DFT results

r2SCAN predicts that MnPd2Au in Fm-3m, cubic has a nearest neighbours (Mn–Pd) of 2.73 Å and a nearest neighbours (Pd–Au) of 2.73 Å.
r2SCAN gives Hf3Pd2AuAl3 in P-62m a quadrupole coupling size (Pd) of 21.1 MHz, a highest NQR line (Pd) of 6.33 MHz, a field gradient Vzz (Al) of -1.01 ×10²¹ V/m², a field gradient's asymmetry (Al) of 0.19, a quadrupole coupling size (Al) of 3.57 MHz and a highest NQR line (Al) of 1.06 MHz.
r2SCAN+rVV10 shifted to the HSE06 gap predicts that KAuPSeS2 in C2/m, monoclinic has a refractive index at long wavelengths of 2.41, an electronic permittivity of 5.82, a refractive index at 589 nm of 2.60, a birefringence at long wavelengths of 0.086, a birefringence at 589 nm of 0.096 and an onset of direct absorption at 1 per μm of 2.33 eV.
r2SCAN predicts that BaCu2SnS4 in P3121, trigonal has a shear modulus of 27.8 GPa, a Young's modulus of 72.2 GPa, a Poisson ratio of 0.30, a density of 4.58 g/cm³, a hydrostatic bulk modulus of 59.0 GPa and a universal anisotropy index of 0.01. Experimentally, BaCu2SnS4 (trigonal, P31) has a density of 4.532 g/cm³ (directly measured density).